DFT results

With HSE, we obtain for Ge on Al's site next to Ge on Al's site in α-Al2O3 (R-3c) (charge +1, spin 1/2, about C3 symmetry, nucleus: Al with 6 O at 1.83 to 2.01 Å, 3.7 Å from the atom with the most spin, mean of 3 alike) (remark: this charge is never the stable one; the isotropic part lacks core polarization) a ²⁷Al principal hyperfine constant A_ii (smallest in magnitude) of 4.82 MHz, an intermediate-magnitude principal value of the ²⁷Al hyperfine tensor of 5.22 MHz and a largest-magnitude principal value of the ²⁷Al hyperfine tensor of 6.88 MHz.
Calculations on an iron-on-aluminum substitution in aluminum nitride (charge +1, spin 2, about C3v symmetry, nucleus: Al with 4 N at 1.88 to 1.94 Å, 3.06 Å from the atom with the most spin, mean of 3 alike) with HSE (remark: the isotropic part lacks core polarization) yield a ²⁷Al principal hyperfine constant A_ii (smallest in magnitude) of 1.93 MHz, an intermediate-magnitude principal value of the ²⁷Al hyperfine tensor of 2.15 MHz and a largest-magnitude principal value of the ²⁷Al hyperfine tensor of 4.07 MHz.